Computed values

α-AlF3(01-12), six-coordinated site, reaction Al* + 3 F* + 2 CH4(g) → Al vacancy + AlF(CH3)2(g) + 2 HF(g) at a top Al atom (originally bonded to 6 F), 1.92 nm² cell by ωB97M-V//r²SCAN+rVV10 (remark: r2SCAN+rVV10 missed its lab check on which materials etch) -> overall reaction energy, normalized per atom removed 9.19 eV
GaF3(01-12) with a single GaF3 unit added, reaction Ga* + 3 F* + 3 HNMe2(g) → Ga(NMe2)3(g) + 3 HF(g) at the added Ga atom (originally bonded to 6 F), 2.01 nm² cell by r²SCAN+rVV10 (remark: this method missed its lab check on which materials etch) -> overall reaction energy, normalized per atom removed 4.51 eV
InF3 (bulk) (R-3c), etch reaction InF3(s) + Hdmae(g) → InF2(dmae)(g) + HF(g) (dmae = 2-dimethylaminoethoxide) by RPBE//r²SCAN+rVV10 (remark: only r2SCAN+rVV10 has a lab check's verdict) -> overall reaction energy, normalized per atom removed 1.45 eV
ScF3(100) (6-fold coordinated site), reaction Sc* + 3 F* + 2 HCOOH(g) → Sc vacancy + ScF(HCOO)2(g) + 2 HF(g) at a top Sc atom (originally bonded to 6 F), 1.62 nm² cell by r²SCAN+rVV10 (remark: this method missed its lab check on which materials etch; includes a rearrangement of the surface; the vacancy's form may be peculiar to r2SCAN+rVV10) -> overall reaction energy, normalized per atom removed 4.10 eV